| formula | symmetry | method | reflectance (450 nm) [%] | reflectance (550 nm) [%] | reflectance (633 nm) [%] | reflectance (650 nm) [%] |
|---|---|---|---|---|---|---|
| ScPt₂Zn | Pmmn | r²SCAN | 47 | 56 | 64 | 65 |
| CuAgGa₄ | P4/mmm | r²SCAN | 79 | 76 | 72 | 71 |
| LuMn2Ge2 | I4/mmm | r²SCAN | 46 | 45 | 47 | 48 |
| Ba₃Mg₄Ge₄ | Immm | r²SCAN | 58 | 54 | 50 | 50 |
| PuIn₃ | Pm3̄m | r²SCAN | 65 | 68 | 70 | 70 |
| K₂Sc₂Sb₂S | I4/mmm | r2SCAN+rVV10 | 43 | 34 | 30 | 30 |
| Sc₂ZrSn | P4/mmm | r²SCAN | 49 | 45 | 43 | 45 |
| La4Cu3O4Se4 | I-42m | r²SCAN | 23 | 19 | 20 | 21 |
| Ca₇Sb₃N₂ | I4/mmm | r2SCAN+rVV10 | 29 | 22 | 18 | 17 |
| YPdAuZn | R3m | r²SCAN | 44 | 62 | 69 | 70 |
| La₂MnZnN | P4/mmm | r²SCAN | 49 | 54 | 56 | 56 |
| Mg₈RhAu₂ | C2/m | r²SCAN | 70 | 65 | 63 | 64 |
| Hf₄GaP | P4/mcc | r²SCAN | 48 | 50 | 52 | 52 |
| Sc₂Cu₃Au | P4mm | r²SCAN | 48 | 48 | 43 | 43 |
| Li15Ge4 | I-43d | r²SCAN | 40 | 45 | 39 | 40 |
| SrYGa₂ | P4/mmm | r²SCAN | 60 | 62 | 59 | 59 |
| Zr₂Ru | I4/mmm | r²SCAN | 59 | 55 | 53 | 52 |
| CuHg₂GaSe₄ | I4̄2m | r2SCAN+rVV10 | 27 | 32 | 36 | 36 |
| HfZrNbAu | P4mm | r²SCAN | 49 | 55 | 59 | 60 |
| TiPt₃ | Pmmn | r²SCAN | 62 | 58 | 56 | 55 |
| GeSe₂F₅ | C2/m | r2SCAN+rVV10 | 13 | 12 | 11 | 11 |
| ZrTaC | C2/m | r²SCAN | 41 | 47 | 48 | 48 |
| Ni2Sn3 | P63/mmc | r²SCAN | 60 | 64 | 61 | 60 |
| Y₂P | R3̄m | r2SCAN+rVV10 | 33 | 26 | 33 | 37 |
| Heusler YPd₂Bi | - | r²SCAN | 35 | 52 | 68 | 69 |
| La₈RhIr₃Au₃ | R3̄m | r²SCAN | 39 | 42 | 54 | 56 |
| Nb₉Ni₄Si | I4/mcm | r²SCAN | 61 | 62 | 64 | 64 |
| Nb₄SnC₂Sb | P6̄m2 | r²SCAN | 48 | 51 | 54 | 56 |
| LuPtIn | P6̄2m | r²SCAN | 51 | 49 | 46 | 45 |
| Mg₆In₁₂Sn | R3̄m | r²SCAN | 85 | 84 | 84 | 84 |
| Na₂Cu₂ZrSe₄ | C2/m | r²SCAN | 26 | 32 | 39 | 39 |
| Ta₃V₂Ru | P4/mmm | r²SCAN | 51 | 54 | 57 | 58 |